According to PBEsol, C3Hf4N5Zr4 in Cm, #8 has a cell volume per atom of 12 Å3/atom.
According to PBEsol, a two-dimensional (2D) nanosheet of GeSb2Se2Te2 (-1.5% biaxial strain in its plane) has a calculated electronic band gap of 0.5 eV.
At the PBE+D3 level, In3Al3PAs5 in P3m1 (remark: doubtful: it includes the strain energy of another functional's geometry) shows a ΔE_f of -0.3 eV per atom.
According to PET-OMAD-S (machine-learned potential), Ni3Pd2PtSi3 in Amm2, #38 (+1.6% biaxial strain in the (010) plane) has a cell volume per atom of 13 Å3/atom.